| Crystal | Symmetry | System | Method | Direction-independent on-site spring constant k of boron [eV/Å²] |
|---|---|---|---|---|
| 3C-carborundum | - | B on the C site (BC), q = -1 | r2SCAN | 27.0 |
| zinc blende aluminium arsenide | #216 | B on the As site (BAs), q = -2 | PBEsol | 14.2 |